First-principles data

Compound, Symmetry, Functional, Result
orthorhombic GaNb₄Rh₅, Pmmm, r2SCAN, width of hyperbolic range 0.00 eV; mean interband ε2 from 800 to 2500 nm 45
La2Rh4GaSn3, P-4m2, r2SCAN, states at Fermi level with spin-orbit coupling 0.67 per eV per atom